| formula | space group | method | result |
|---|---|---|---|
| SrBi2Te4 | R-3m | r2SCAN+rVV10 | density 6.72 g/cm³; energy above competing phases 39 meV/atom; cohesive energy 3.15 eV/atom |
| MgZnO2 | P3m1 | r²SCAN | density 4.28 g/cm³; energy above competing phases 53 meV/atom; cohesive energy 4.47 eV/atom |
| VLi4O4F | No. 9 | r²SCAN | density 2.43 g/cm³; energy above competing phases 42 meV/atom; cohesive energy 4.95 eV/atom |
| Na4Cu3GaO8 | P2/m | r2SCAN+U | density 4.57 g/cm³ |